a T-phase (P42/nmc) HfO2 (101) film with 5 layers of metal ions and vacuum on both sides (indexed with a = 3.6 Å, b = 3.6 Å, c = 5.2 Å, coverage of 4 HF per 45 Å² on each surface) was studied in r2SCAN+rVV10 (remark: not checked against measurements; it may have no barrier to the lower form; sensitive to the arrangement of H; only metastable; the k-mesh can miss a band edge), where its ionization energy of the surface with the higher vacuum level equals 6.70 eV, its depth of the valence band maximum below the lower of the two surface vacuum levels equals 6.64 eV, its electron affinity of the surface with the higher vacuum level equals 1.52 eV, its electron affinity relative to the lower of the film's two vacuum levels equals 1.46 eV and its calculated band gap Eg (counting any surface states) equals 5.18 eV. the reaction MoO2Cl2* + Si* → MoO2Cl* + SiCl* on Si-terminated Mo3Si(110) was studied in rev-vdW-DF2 (remark: this method missed its lab check; the barrier may be too low, as DFT didn't follow the whole path), where its barrier height from the separately adsorbed reactants equals 0.83 eV. B incorporated on the Ga sublattice in wurtzite GaN (global-minimum configuration found for each charge state) was studied in r²SCAN (remark: not checked against measurements), where its defect relaxation volume for q = 0 equals -13.2 Å3, its dE_f/dε for biaxial strain in the (001) plane, tension positive, q = 0 equals 250 meV/% and its strain coefficient of the formation energy for uniaxial stress along [100], tension positive, charge state q = 0 equals 85 meV/%. Within scalar-relativistic Hartree-Fock, an isolated neutral Ru–Hg atom pair (lowest-energy state found, zero impact parameter, as a function of c.m. collision energy) (remark: not checked against measurements) is found to have a closest-approach distance at 1000 eV of 0.744 Å and a closest-approach distance at 3000 eV of 0.545 Å. gaseous Al(NH3) (name: amminealuminium) was studied in ωB97X-D3(BJ) (remark: a structure keeps a stray imaginary mode), where its r(Al-N) equals 2.286 Å. A Ga atom (bonded to 4 O; 3.87 Å from the defect) at interstitial H (charge +1; as a hydroxyl; nearest metals Ga at 2.3 Å, Ga at 2.7 Å, Zn at 2.7 Å, In at 2.8 Å and Zn at 3.0 Å) in amorphous InGaZnO4 quenched at 270 K/ps was studied in LAK on r2SCAN geometries (remark: such values missed their lab check; a learned potential made the glass), where its ⁷¹Ga quadrupole coupling constant (C_Q) equals -13.6 MHz. Within PBE0-D3(BJ)//ωB97X-D3(BJ), the gas-phase dissociative ionization e⁻ + PtOBr → PtO + Br⁺ + 2 e⁻ (remark: not checked against measurements; a ground state's spin is unsure) is found to have an Eth (thermochemical, 0 K) of 14.64 eV. Within rev-vdW-DF2, the IrH(PF3)3* → IrH(PF3)2* + PF3* step on the Si-terminated IrSi(011) surface, indexed with b < a < c (remark: this method missed its lab check) is found to have a transition-state energy relative to the adsorbed reactant of 0.92 eV. A pair made of N incorporated on the O sublattice and C incorporated on the Si sublattice in quartz (SiO2) in P3221, No. 154 (charge 0, C1 symmetry, atom: the defect's N, with 1 C and 1 Si as neighbours) was studied in r²SCAN, where its C-N-Si angle equals 136 degrees. Within r2SCAN+rVV10, Lu-doped wurtzite Al0.75Sc0.25N with Lu on 8.33% of cation sites (zero pressure, one Al32Sc12Lu4N48 SQS) is found to have a c-axis longitudinal speed of sound under open-circuit conditions of 8.13 km s⁻¹. Within r²SCAN, Si-vacancy-assisted migration of Si-site Al in Si-I (path: the lowest for long-range travel, charge 0) (remark: this method missed its lab check) is found to have a lowest principal value of the elastic dipole difference, saddle point minus orientation-averaged ground state (positive = expansive) of -7.9 eV, an intermediate principal component of the activation elastic dipole, saddle point minus orientation-averaged ground state (positive if it expands the crystal) of 0.7 eV and a largest principal value of the saddle-point elastic dipole tensor relative to the orientationally averaged ground-state dipole tensor (positive for lattice expansion) of 11.5 eV. Within LAK on r2SCAN geometries, an O atom (bonded to 4 Zn at 1.86 to 2.05 Å) in amorphous InZnO_x (In/Zn = 1/5) (defect-free quenched configuration #2) (remark: such values missed their lab check; a learned potential made the glass) is found to have a C_Q(¹⁷O) of -2.57 MHz. Within scalar-relativistic ωB97M-V, an isolated pair of neutral O and Mn atoms (lowest electronic state found, spin-unrestricted) (remark: unlike r2SCAN's) is found to have a 2M_S at R = 0.4 Å of 1. Within ωB97M-V/SMD//B3LYP-D4, neutral aqueous hydrolysis of Si(OSiH3)2(OCH3)–OSiH3 (a cluster mimicking SiO2) at the Si–O bond (pure water, 3 explicit water molecules added, via the associative pathway) (remark: this method missed its lab check; the change with temperature is unreliable) is found to have a ΔG‡ at 80 °C (maximum rise in G from the reactants or any prior minimum) of 95.7 kJ mol⁻¹, a log10 of the per-bond transition state theory rate in s⁻¹ at 80 °C in pure H2O of -1.3, a ΔG‡ at 160 °C (maximum rise in G from the reactants or any prior minimum) of 112.2 kJ mol⁻¹ and a log10 of the per-bond transition state theory rate in s⁻¹ at 160 °C in pure H2O of -0.6. One CO molecule in OSG (SiCOH) with one methyl group per three Si atoms (modeled as Si30C10O55H30) (most stable site in a single supercell, center 3.27 Å from the nearest unperturbed host atom, shortest guest–host distance d(O–H) = 2.89 Å, static) was studied in r2SCAN+rVV10 (remark: the glass is a bond-switching model; a lower site may be missing), where its highest harmonic frequency of the guest (host atoms fixed) equals 2190 cm⁻¹, its 2nd highest harmonic eigenfrequency of the guest with the glass immobilised equals 90 cm⁻¹, its 3rd highest guest harmonic frequency in the frozen-host approximation equals 80 cm⁻¹, its 4th highest harmonic eigenfrequency of the guest with the glass immobilised equals 50 cm⁻¹ and its 5th highest harmonic eigenfrequency of the guest with the glass immobilised equals 40 cm⁻¹. Te incorporated on the C sublattice in 4H-SiC (4H polytype, quasicubic carbon site, +2 charge state) was studied in r²SCAN, where its on-site spring constant k_min of tellurium in the most compliant direction equals 25.7 eV/Å², its on-site force constant of Te along the intermediate principal axis equals 25.7 eV/Å² and its on-site force constant of Te along the stiffest direction equals 26.1 eV/Å².